Computed values

ordered Ge0.25Si0.75 [P3m1], +1.2% biaxial strain parallel to (0001) by RPBE => calculated bandgap 0.30 eV
HfTa3NbC5 [Imm2] by PET-OMat-S (machine-learned potential) => volume 11.5 Å³/atom
ordered Ge0.5Si0.5O2 [C2], -0.75% biaxial strain parallel to (001) by HSE06@PBE => calculated direct band gap 5.946 eV
α-GeTe [R3m], -1.6% biaxial strain parallel to (11-20) by DFT-PBEsol => lattice strain Δd/d0 of the (11-20) planes 0.710 %
GeSi3O8 [C2] by DFT-PBE => unit-cell parameter a 7.206 Å, b-axis lattice constant 7.203 Å, c-axis length 7.106 Å, calculated density 2.565 g/cc, avg. NN distance rNN 1.639 Å, β (conventional cell) 90.29 °
Li2AuSn [F-43m] by PW91 => ΔEf -0.55 eV/atom
Pb2SnS2Se [I4mm] by r²SCAN+rVV10 => ΔEf -0.62 eV/atom
zinc-blende ZnS [F-43m], +3% biaxial strain in the (001) plane by r²SCAN+D3(BJ) => calculated bandgap 2.56 eV; vs experiment: unstrained ZnS (sphalerite, F-43m): band gap 3.6 eV
ScBN2 [Pmm2], with the lattice vectors of AlBN2 by r²SCAN+rVV10 => electronic density of states near the Fermi level (within about 0.2 eV) 0.141 states/eV per atom
Ga2AlNAs2 [P3m1] by WC => volume 18.7 Å³/atom
Zr3Si3N8 [P-6], +1.6% (0001) biaxial strain, out-of-plane dimension fixed by DFT-PBE => elastic strain energy 6.669 meV atom⁻¹, mean biaxial stress (tension positive) 5.333 GPa
WReS4, nanosheet, in-plane uniaxial ε = -2%, ⊥ shortest lattice translation by DFT-PBE => electronic density of states near the Fermi level (within about 0.2 eV) 0.488 states/eV per atom
ScGaGeSiO7 [P1], -2% biaxial strain parallel to (001) by DFT-PBEsol => softest optical mode frequency at q = 0 (negative if unstable) 118.0 cm^-1, average high-frequency dielectric constant 3.755, direction-averaged n(0) 1.938
IrCo2Al6 [P4/mmm], at 4 GPa by DFT-PBE => electronic density of states near the Fermi level (within about 0.2 eV) 0.429 states/eV per atom
TiWC [P3m1] by SevenNet-l3i5 (machine-learned potential) => ΔEf -0.50 eV/atom
willemite-II Si3N4 by LDA (VWN) (remark: doubtful: it includes the strain energy of another functional's geometry) => relative total energy (P63/m phase taken as zero) 79.28 meV atom⁻¹